{"formula": "SnSiGe2", "sg": "R3m", "xc": "DFT-PBE", "density of states within about 0.2 eV of the Fermi level [states/eV per atom]": 0.055}
{"formula": "trigonal ZnCoTe2", "sg": "P-3m1, trigonal", "case": "-1.5% strain applied along the [11-20] axis", "xc": "DFT-PBEsol", "density of states within about 0.2 eV of the Fermi level [states/eV per atom]": 0.694, "mean Fermi velocity [10⁵ m/s]": 4.389, "energy relative to the unstrained cell [meV/atom]": 1.136, "uniaxial stress, positive in tension [GPa]": -1.118}
{"formula": "Sc6Y2CN", "sg": "Fm-3m", "xc": "DFT-PBE", "density of states within about 0.2 eV of the Fermi level [states/eV per atom]": 1.774, "shear modulus (Hill average) [GPa]": 23.06, "Young's modulus (Hill average) [GPa]": 62.73, "elastic constant C11 [GPa]": 97.79, "elastic constant C12 [GPa]": 63.29, "elastic constant C44 [GPa]": 28.01}
{"formula": "trigonal Al3CuPt4", "sg": "P3m1, trigonal", "xc": "DFT-PBEsol", "density of states within about 0.2 eV of the Fermi level [states/eV per atom]": 0.390}